DFT results

Crystal & Space group & Case & Functional & Surface energy γ [J/m^2] \\
\hline
(011) Hg₇CdZn₈S₁₆ surface & #1 & - & DFT-r2SCAN & 0.41 \\
lanthanum calcium oxyborate (Ca₄LaO(BO₃)₃) & #8 & (010) surface & DFT-r2SCAN & 2.09 \\